First-principles data

La2PdZn4Ga3 (space group P-4m2, No. 115), neutral gallium antisite on the lanthanum site, 30-atom cell, chemical potentials of the pure elements by HSE06 hybrid DFT (remark: doubtful: it includes the strain energy of another functional's geometry) → formation energy 3.65 eV
Al3NP2 (space group P3m1), neutral Al vacancy (site 6 of 6), 48-atom cell, from the pure elements by HSE06 hybrid DFT (remark: doubtful: it includes the strain energy of another functional's geometry) → formation energy 5.71 eV
In4N3P (space group P3m1, No. 156), neutral missing nitrogen atom (site 3 of 3), 32-atom cell, chemical potentials of the pure elements by r2SCAN+SOC → formation energy 1.80 eV
Ti4PdS8 (space group I-4m2, No. 119), neutral missing sulfur atom (3-fold site), 26-atom cell, chemical potentials of the pure elements by vdW-DF3-opt1 → formation energy 2.52 eV
Cd5ZnS5Se (space group Cm, No. 8), neutral missing cadmium atom (site 2 of 5), 36-atom cell, chemical potentials of the pure elements by HSE06 hybrid DFT (remark: doubtful: it includes the strain energy of another functional's geometry) → formation energy 5.21 eV
CoP2O7 (space group C2), neutral P vacancy, 30-atom cell, from the pure elements by r2SCAN meta-GGA (remark: doubtful) → formation energy 12.01 eV
Mg2Sc3Ni3 (space group P6_3/mcm, No. 193), neutral missing magnesium atom, 32-atom cell, chemical potentials of the pure elements by r2SCAN meta-GGA → formation energy 1.55 eV
SrI4 (space group P-1, No. 2), neutral missing strontium atom, 30-atom simulation cell, Sr-rich chemical potentials by DFT (PBEsol) → formation energy 6.45 eV
In2Ga6Se7S (space group P3m1), neutral Se vacancy (site 6 of 7), 48-atom cell, from the pure elements by HSE06+D3(BJ) (remark: doubtful: it includes the strain energy of another functional's geometry) → formation energy 3.52 eV
Cd4SnS3Te2 (space group Cm, No. 8), neutral missing tellurium atom (next to 3 Cd and 3 Sn), 30-atom cell, chemical potentials of the pure elements by PET-OMat-S (machine-learned potential) → formation energy 0.92 eV
SrRu2SiP (space group I4mm, No. 107), neutral phosphorus antisite on the ruthenium site, 25-atom cell, chemical potentials of the pure elements by HSE06 hybrid DFT (remark: doubtful: it includes the strain energy of another functional's geometry) → formation energy 2.81 eV
Pd3Ge (space group I4/mcm), neutral Ge vacancy, 32-atom cell, Ge-rich by MS0 (remark: doubtful: it includes the strain energy of another functional's geometry) → formation energy 3.25 eV
TaFe4In (space group F-43m, No. 216), neutral missing indium atom, 24-atom cell, chemical potentials of the pure elements by SevenNet-l3i5 (machine-learned potential) → formation energy 1.78 eV
ZrRuAl (space group P31m), neutral Al vacancy, 27-atom cell, from the pure elements by DFT (PBEsol) → formation energy 2.86 eV
Hf3Zr2S6Se4 (space group P3m1, No. 156), neutral oxygen interstitial, 45-atom cell, chemical potentials of the pure elements by r2SCAN+D3(BJ)-ATM (remark: doubtful: it includes the strain energy of another functional's geometry) → formation energy -1.59 eV
Y6ZnGeN8 (space group P-42m), neutral Zn-on-Y antisite (site 3 of 3), 32-atom cell, from the pure elements by HSE06 hybrid DFT (remark: doubtful: it includes the strain energy of another functional's geometry) → formation energy 5.32 eV
ZnPbTi4N2 (space group P-6m2, No. 187), neutral missing nitrogen atom, 32-atom cell, chemical potentials of the pure elements by r2SCAN meta-GGA (remark: doubtful: it includes the strain energy of another functional's geometry) → formation energy 4.60 eV
Sn5Ge4Si (space group Cm), neutral Si-on-Sn antisite (site 4 of 5), 30-atom cell, from the pure elements by PET-OMat-S (machine-learned potential) → formation energy 0.29 eV
Zr4InSiC2 (space group P-6m2, No. 187), neutral silicon antisite on the indium site, 32-atom cell, chemical potentials of the pure elements by PET-OMat-S (machine-learned potential) → formation energy 0.15 eV
CoNi2AgAl4 (space group P4/mmm, No. 123), neutral missing nickel atom, 32-atom cell, chemical potentials of the pure elements by MACE-MPA-0 (machine-learned potential) → formation energy 1.33 eV
BaPd6Si4 (space group P-6m2, No. 187), neutral missing silicon atom (8-fold site), 33-atom cell, chemical potentials of the pure elements by r2SCAN+D3(BJ)+SOC (remark: doubtful: it includes the strain energy of another functional's geometry) → formation energy 1.24 eV
La8RhGe5 (space group I-4, No. 82), neutral rhodium antisite on the lanthanum site (9-fold site), 28-atom cell, chemical potentials of the pure elements by HSE06 hybrid DFT (remark: doubtful: it includes the strain energy of another functional's geometry) → formation energy 1.64 eV
Ba2HgS3 (space group Pnma), neutral S vacancy (site 3 of 3), 48-atom cell, from the pure elements by r2SCAN+SOC (remark: doubtful: it includes the strain energy of another functional's geometry) → formation energy 1.88 eV
NiAg4Al5 (space group Pm, No. 6), neutral nickel antisite on the aluminum site (site 1 of 5), 40-atom cell, chemical potentials of the pure elements by WC (remark: doubtful: it includes the strain energy of another functional's geometry) → formation energy -0.36 eV